| formula | symmetry | system | functional | remark | surface energy σ [J/m²] |
|---|---|---|---|---|---|
| MoW2 | C2/m, No. 12 | (100)-oriented surface, d_slab = 4.8 Å | EAM (force field) | - | 2.68 |
| Bi2PdPtY2 | R3m, No. 160 | (11-20)-oriented surface, d_slab = 4.7 Å | PET-MAD-S 1.6 (machine-learned potential) | - | 1.07 |
| AgCuIn4 | I422, No. 97 | (100)-oriented surface, d_slab = 13.5 Å | PBEsol | - | 0.69 |
| MgSnP2 | I-42d | (110) surface, 4.2 Å film | revTPSS | doubtful: it includes the strain energy of another functional's geometry | 0.59 |
| Ge2Si2TaTi | F222, No. 22 | (110)-oriented surface, d_slab = 6.3 Å | PET-OMat-S (machine-learned potential) | - | 1.60 |
| C3NbTaW | I4mm, No. 107 | (110)-oriented surface, d_slab = 8.8 Å | MS2 | doubtful: it includes the strain energy of another functional's geometry | 1.53 |
| Te8WZr | P422, No. 89 | (110)-oriented surface, d_slab = 9.1 Å | MACE-MPA-0 (machine-learned potential) | - | 0.12 |
| B2NP | R3m | (11-20) surface, 8.7 Å film | PBEsol | doubtful: it includes the strain energy of another functional's geometry | 0.64 |